According to DD-r2SCAN, the Be_Ga-Mg_Ga complex in wurtzite gallium nitride (net spin 1 μB at charge +1 and 0 μB at charge 0) (remark: one charge is never the lowest (negative U); the spin is unsure; such values missed their lab check) has an effective phonon energy (charge +1, along the +1/0 configuration coordinate) of 52 meV, a relaxation energy (charge 0, from the geometry of charge +1) of 1.20 eV, a Huang Rhys factor (charge 0, from the geometry of charge +1) of 26, an effective phonon energy (charge 0, along the +1/0 configuration coordinate) of 44 meV and an emission width at 0 K (electron capture at charge +1) of 0.59 eV.
According to HSE06, the Mg_Si-Ti_Si complex in beta-silicon nitride (net spin 0 μB at charge 0 and 1 μB at charge -1, in a metastable form at charge -1) (remark: one vibration describes it poorly; such values missed their lab check) has an effective phonon energy (charge 0, along the 0/-1 configuration coordinate) of 93 meV, a Huang Rhys factor (charge -1, from the geometry of charge 0) of 87, an effective phonon energy (charge -1, along the 0/-1 configuration coordinate) of 34 meV and an emission width at 0 K (electron capture at charge 0) of 0.57 eV.
At the r2SCAN level, Ti on In's site next to a vacancy of In in bixbyite In2O3 in Ia-3 (on the In site with 6 O neighbours at a mean 2.18 Å and the In site with 6 O neighbours at a mean 2.19 Å, net spin 2 μB at charge +2 and 1 μB at charge +1) (remark: the same atoms are lower as another defect; one charge would lose its carrier to a band; such values missed their lab check) shows an effective phonon energy (charge +2, along the +2/+1 configuration coordinate) of 22 meV, a relaxation energy (charge +1, from the geometry of charge +2) of 0.63 eV, a Huang Rhys factor (charge +1, from the geometry of charge +2) of 17, an effective phonon energy (charge +1, along the +2/+1 configuration coordinate) of 29 meV and an emission width at 0 K (electron capture at charge +2) of 0.41 eV.
According to r2SCAN, the Zn_Si-Fᵢ complex in diamond cubic silicon in Fd-3m (net spin 1 μB at charge 0 and 0 μB at charge -1) (remark: such values missed their lab check) has an effective phonon energy (charge 0, along the 0/-1 configuration coordinate) of 21 meV, a relaxation energy (charge -1, from the geometry of charge 0) of 0.13 eV, a Huang Rhys factor (charge -1, from the geometry of charge 0) of 5.3, an effective phonon energy (charge -1, along the 0/-1 configuration coordinate) of 25 meV and an emission width at 0 K (electron capture at charge 0) of 0.14 eV.